{"formula": "α-cristobalite SiO2(101) with 4.9 NH2 per nm²", "case": "reaction N-H* + InMe3 → N-InMe2* + CH4 (first ligand exchange), 1.63 nm² cell", "xc": "HSE06-D3(BJ)//r2SCAN+rVV10", "remark": "not checked against measurements; the surface is metastable, as it has a lower form", "adsorption energy E_ads of the reactant (negative = exothermic) [eV]": -1.18, "final-state energy with the by-product desorbed, referenced to the isolated reactants [eV]": -1.17, "energy of the separated products relative to the separated reactants for the best site identified [eV]": -1.38, "reaction energy ΔE from non-interacting reactants to adsorbed products, desorption not included [eV]": -1.40, "volatile by-product desorption energy [eV]": 0.23}
{"formula": "H/Si(110) surface, H-covered everywhere but the reaction site", "case": "reaction SiH2Cl2(g) → SiHCl2* + H* (dissociative adsorption) at two bonded surface atoms (bare Ge and bare Ge), lateral cell area of 1.25 nm²", "xc": "HSE06-D3(BJ)//r2SCAN+rVV10 with a CCSD(T) cluster correction", "remark": "not checked against measurements", "E_ads before reaction (negative = bound) [eV]": -0.44, "energy of reaction, from isolated reactants to product [eV]": -1.96}
{"formula": "Si(100)-(2×1) surface with every surface dimer terminated by one Cl per atom", "case": "etch step (*Ge)2SiCl2 + HCl(g) → (*Ge)SiCl3 + *GeH (HCl breaking the Si-Ge back bond; once the site has reacted with 1 Cl2; Ge in place of two of the site's Si neighbours), A = 1.18 nm² per surface cell", "xc": "HSE06-D3(BJ)//r2SCAN+rVV10 with a CCSD(T) cluster correction", "remark": "not checked against measurements; includes the strain of a crowded layer", "E_ads before reaction (negative = bound) [eV]": -0.16, "reaction energy referenced to the separated reactants [eV]": 0.01}
{"formula": "Br-covered Ge(001)-2×1", "case": "reaction H(g) + Br* → HBr(g) (abstraction by a radical) at a surface Ge atom, 2.56 nm² cell", "xc": "HSE06-D3(BJ)//r2SCAN+rVV10 with a ωB97M-V cluster correction", "remark": "not checked against measurements", "E_ads before reaction (negative = bound) [eV]": 0.01, "energy change on going from the separated reactants to the separated products [eV]": -0.72, "product-complex energy relative to the separated reactants (products adsorbed, not yet desorbed) [eV]": -1.06, "energy of desorption of the gaseous product [eV]": 0.34}
{"formula": "Si3N4 (amorphous, surface F: 4.3 nm⁻², surface NH: 4.3 nm⁻²)", "case": "etch step (*N)3SiF + H2O(g) → (*N)2SiF(OH) + *NH (H2O breaking the Si-N back bond), fourfold-coordinated Si, initially 1.58 Å from F and 1.73/1.77/1.80 Å from its N neighbors, 1.80 Å bond dissociates, 1.16 nm² simulation cell", "xc": "HSE06-D3(BJ)//r2SCAN+rVV10", "remark": "not checked against measurements; one patch of a glass that a learned potential made; one site of one small amorphous model; the surface is metastable, as it has a lower form", "adsorption energy E_ads before reaction (negative = exothermic) [eV]": -0.61}